Computed values

Crystal	Functional	Frontier d-band width W [eV]	Largest transfer integral within the frontier d-band manifold [eV]	Energy spread of the frontier d-orbital levels [eV]	on-site Coulomb repulsion U in the frontier d bands from constrained RPA [eV]	Constrained-RPA Hund's rule coupling in the frontier d manifold [eV]	Correlation strength U/W of the frontier d bands from constrained RPA
perovskite NaMoO$_{3}$	GGA-PBEsol	4.03	0.447	0.00	2.8	0.29	0.70
cubic SrMoO$_{3}$	GGA-PBEsol	3.73	0.402	0.00	2.9	0.29	0.79
cubic SrNbO$_{3}$	GGA-PBEsol	3.91	0.416	0.00	2.9	0.27	0.75